At the r2SCAN level, spinel Al₂MgS₄ shows a mass per unit volume of 2.60 g cm⁻³, a decomposition energy ΔEd (compound minus competing phases) of 19 meV per atom and a cohesive energy (E_coh) of 4.34 eV per atom.
At the PBEsol level, Cu₂Zr₃As₂Te₂ (P3̄m1) shows a mass per unit volume of 7.28 g cm⁻³ and a DOS at EF of 0.59 per eV per atom.
According to PBE, Os₂P (Fm3̄m) has a mass per unit volume of 15.70 g cm⁻³, a cohesive energy (E_coh) of 6.60 eV per atom and a DOS at EF of 1.01 per eV per atom.
At the r2SCAN level, VZrSi (I4/mmm) shows a mass per unit volume of 5.73 g cm⁻³, a decomposition energy ΔEd (compound minus competing phases) of 13 meV per atom, a cohesive energy (E_coh) of 5.81 eV per atom and a DOS at EF of 0.42 per eV per atom.
According to r2SCAN, Cd₂Au₂Np (C2/m) has a mass per unit volume of 12.91 g cm⁻³, a cohesive energy (E_coh) of 3.06 eV per atom and a DOS at EF of 0.425 per eV per atom.
According to r2SCAN+rVV10, BaPdB₂O₆ (R3̄) has a mass per unit volume of 4.89 g cm⁻³, a decomposition energy ΔEd (compound minus competing phases) of 48 meV per atom and a cohesive energy (E_coh) of 5.82 eV per atom.
At the r2SCAN level, LaRh2Ge2 (I4/mmm) shows a mass per unit volume of 8.70 g cm⁻³, a decomposition energy ΔEd (compound minus competing phases) of -49 meV per atom, a cohesive energy (E_coh) of 5.47 eV per atom and a DOS at EF of 0.49 per eV per atom.
At the r2SCAN level, GaIrBa (P4/nmm) shows a mass per unit volume of 8.90 g cm⁻³, a decomposition energy ΔEd (compound minus competing phases) of 98 meV per atom, a cohesive energy (E_coh) of 4.47 eV per atom and a DOS at EF of 0.46 per eV per atom.
According to r2SCAN, thenardite-type Cd₂SiO₄ has a mass per unit volume of 6.01 g cm⁻³, a decomposition energy ΔEd (compound minus competing phases) of -13 meV per atom and a cohesive energy (E_coh) of 4.67 eV per atom.
According to PBEsol, Na₈O₁₀P₂ (C2) has a mass per unit volume of 2.49 g cm⁻³.
At the r2SCAN level, PtOs₂Re₂ (Cmcm) shows a mass per unit volume of 21.86 g cm⁻³, a decomposition energy ΔEd (compound minus competing phases) of 12 meV per atom, a cohesive energy (E_coh) of 7.54 eV per atom and a DOS at EF of 0.46 per eV per atom.
According to r2SCAN, Al₂La₂BaGe₂ (Imm2) has a mass per unit volume of 5.21 g cm⁻³, a decomposition energy ΔEd (compound minus competing phases) of 51 meV per atom, a cohesive energy (E_coh) of 4.24 eV per atom and a DOS at EF of 0.54 per eV per atom.